Hf3S5Se [R3], sheet, 1 layer
functional: r2SCAN
conduction band minimum below the vacuum level: 5.02 eV

C2Zr3 [R3m], silicon dopant on a carbon site (SiC) (site 1 of 2), 12.5% Si
functional: PBE
a-axis length: 3.412 angstrom
unit-cell parameter c: 24.50 angstrom
mean dopant–neighbour distance over the 6 closest atoms: 2.528 angstrom
ΔV_atom/V_atom: 4.312 %

In2AlP2As [P3m1], (11-20) surface, 8.3 Å film
functional: PBE
calculated electronic band gap: 1.40 eV

hexagonal MoP(11-20), 6.4 Å film
functional: LDA
workfunction: 4.82 eV